First-principles data

When MgInF3 (Pm-3m) is calculated with HSE06 with spin-orbit coupling where it matters, averaged at 300 K, the average hole effective mass (HSE06) is 1.38 m₀.
We ran HSE06 with spin-orbit coupling where it matters, averaged at 300 K, over all directions on Sr3Cd2Sb2F4 (I4/mmm) and found that its average hole effective mass (HSE06) is 0.36 m₀.
We ran HSE06 with spin-orbit coupling where it matters, averaged at 300 K, over all directions on Tl5Cd8Te5F11 (P-4m2) (carriers: holes) and found that its average hole effective mass (HSE06) is 1.04 m₀.